Computed values

We ran GGA-PBEsol on Rh$_5$Ag$_2$ (I4/mmm) and found that its incompressibility is 217 GPa.

When rock-salt baria (Fm$\bar{3}$m) is calculated with GGA-PBEsol, the incompressibility is 78 GPa. Measurements on BaO (Fm-3m) find a bulk modulus of 68.5 GPa.

We ran PET-MAD-S 1.6 (machine-learned potential) on LiSrSeF (P4/nmm) and found that its incompressibility is 45 GPa.

We ran GGA-PBEsol on BaPb2Te2Se (Immm) (on the lattice of SrPb2Te2Se) and found that its incompressibility is 52 GPa.

When NiCo$_2$Fe$_5$ (P4$_2$/mmc) is calculated with MEAM (force field), the incompressibility is 198 GPa.

We ran r²SCAN on Ga$_2$B$_2$As$_3$Sb (P3m1) and found that its incompressibility is 82 GPa.

When Pb$_2$SrTe$_3$ (P$\bar{3}$m1) is calculated with GGA-PBEsol, the incompressibility is 42 GPa.

We ran PET-OMAD-S (machine-learned potential) on SnCu$_2$Sr$_2$Ge$_3$ (Amm2) and found that its incompressibility is 59 GPa.